compound  symmetry  functional  result
monoclinic Cu2HgSiTe2S2  No. 5  r²SCAN  elastic constant C11 99.9 GPa; elastic constant C12 52.6 GPa; elastic constant C13 40.6 GPa; elastic constant C22 87.4 GPa; elastic constant C23 52.7 GPa; elastic constant C33 92.5 GPa
Cs2TlScI6  R-3  r2SCAN+rVV10  I NQCC (absolute value) 367 MHz; highest I NQR frequency 110 MHz